Calculations on monoclinic GaIn3P2As2 (Cm, monoclinic) (+1% uniaxial strain along [010]) with DFT (r2SCAN) yield a longest In bond length in the first coordination shell of 2.644 Å and an average Poisson strain of -0.262 %.
Calculations on triclinic In2AgRbBr8 (P-1, triclinic) with DFT (r2SCAN) yield a longest In bond length in the first coordination shell of 2.826 Å.
Calculations on orthorhombic In6P5As (C222, orthorhombic) (-2.4% biaxial strain in the (001) plane) with DFT (r2SCAN) yield a longest In bond length in the first coordination shell of 2.604 Å and a (001) out-of-plane strain of 2.562 %.
Calculations on In2NP (Pmc21) with DFT-PBEsol yield a longest In bond length in the first coordination shell of 2.220 Å.
With DFT-PBE, we obtain for monoclinic In6Se7 (P21/m, monoclinic) (-2% uniaxial strain along [100]) a longest In bond length in the first coordination shell of 3.591 Å and an average Poisson strain of 0.675 %.
With DFT-PBE, we obtain for Sc2AlIn3N6 (P1) (+0.75% biaxial strain in the (010) plane) a longest In bond length in the first coordination shell of 2.229 Å and a (010) out-of-plane strain of -0.707 %.
With r²SCAN+D3(BJ), we obtain for monoclinic In4S3Se3 (P2/m, monoclinic) (+3% biaxial strain in the (001) plane) a longest In bond length in the first coordination shell of 2.958 Å and a (001) out-of-plane strain of -2.380 %.
Calculations on orthorhombic BiInCu6 (Pmm2, orthorhombic) (+3.6% biaxial strain in the (001) plane) with DFT-PBE yield a longest In bond length in the first coordination shell of 2.991 Å and a (001) out-of-plane strain of -4.830 %.
Calculations on GaInO3 (C2/m) (at 6 GPa) with DFT-PBEsol yield a longest In bond length in the first coordination shell of 2.351 Å and a relative change in volume ΔV/V_0 of -3.756 %.
With DFT-PBEsol, we obtain for monoclinic Al2In4N5P (Cm, monoclinic) (+3.6% biaxial strain in the (001) plane) a longest In bond length in the first coordination shell of 2.450 Å and a (001) out-of-plane strain of -2.516 %.
With DFT (r2SCAN), we obtain for monoclinic YIn3Sc4N8 (Pm, monoclinic) (-0.8% biaxial strain in the (001) plane) a longest In bond length in the first coordination shell of 2.363 Å and a (001) out-of-plane strain of 0.403 %.
Calculations on In3AlP2As2 (Cm) (+3% biaxial strain in the (100) plane) with DFT-PBEsol yield a longest In bond length in the first coordination shell of 2.668 Å and a (100) out-of-plane strain of -1.726 %.
With DFT-PBEsol, we obtain for monoclinic Ga2In2As3Sb (Cm, monoclinic) (-3% biaxial strain in the (001) plane) a longest In bond length in the first coordination shell of 2.754 Å and a (001) out-of-plane strain of 2.725 %.
With DFT (LDA), we obtain for monoclinic Al2Ga3InN6 (Cm, monoclinic) (+1.5% biaxial strain in the (001) plane) a longest In bond length in the first coordination shell of 2.126 Å and a (001) out-of-plane strain of -1.217 %.
Calculations on monoclinic AlInSe3 (C2/m, monoclinic) (+4.5% uniaxial strain along [100]) with DFT-PBEsol yield a longest In bond length in the first coordination shell of 2.716 Å and an average Poisson strain of -1.526 %.
Calculations on monoclinic In6PAs2Sb3 (Cm, monoclinic) (+1% biaxial strain in the (100) plane) with DFT (r2SCAN) yield a longest In bond length in the first coordination shell of 3.268 Å and a (100) out-of-plane strain of -0.484 %.
With DFT-PBE, we obtain for monoclinic InSr2SbN4 (C2/m, monoclinic) (+1.5% biaxial strain in the (001) plane) a longest In bond length in the first coordination shell of 2.438 Å and a (001) out-of-plane strain of -1.063 %.
With DFT (r2SCAN), we obtain for orthorhombic In5CuS4Se4 (Cmm2, orthorhombic) (-1.5% uniaxial strain along [010]) a longest In bond length in the first coordination shell of 2.651 Å and an average Poisson strain of 0.366 %.
Calculations on In3GaAs2Sb2 (Cm) (+1.2% biaxial strain in the (010) plane) with DFT (r2SCAN) yield a longest In bond length in the first coordination shell of 2.868 Å and a (010) out-of-plane strain of -0.735 %.
With DFT-PBEsol, we obtain for orthorhombic GaIn4P5 (Imm2, orthorhombic) (+3% uniaxial strain along [001]) a longest In bond length in the first coordination shell of 2.564 Å and an average Poisson strain of -1.006 %.
With DFT-PBEsol, we obtain for monoclinic In5AlAs6 (Cm, monoclinic) (-1% uniaxial strain along [010]) a longest In bond length in the first coordination shell of 2.642 Å and an average Poisson strain of 0.303 %.
With DFT-PBEsol, we obtain for brownmillerite In2Ba2O5 (-1% uniaxial strain along [100]) a longest In bond length in the first coordination shell of 2.283 Å and an average Poisson strain of 0.391 %.
With DFT-PBE, we obtain for orthorhombic In2Ga2Sr (Imm2, orthorhombic) (-0.8% biaxial strain in the (010) plane) a longest In bond length in the first coordination shell of 2.924 Å and a (010) out-of-plane strain of 0.789 %.
With DFT (LDA), we obtain for monoclinic AlGa4InN6 (Cm, monoclinic) (-1% uniaxial strain along [100]) a longest In bond length in the first coordination shell of 2.101 Å and an average Poisson strain of 0.278 %.